At the transition-state theory on r²SCAN+rVV10 level, the etch step (*Si)SiCl3 → *SiCl + SiCl2(g) (SiCl2 leaving) on Si(111) with one H bonded to every outermost Si atom (1.15 nm² surface cell) (remark: this method missed its lab check on barriers) shows a log10 of the rate constant for crossing the barrier (in s⁻¹) at 25 °C of -19.1, a log10 of the rate constant for crossing the barrier (in s⁻¹) at 250 °C of -5.2 and a log10 of the rate constant for crossing the barrier (in s⁻¹) at 600 °C of 2.2.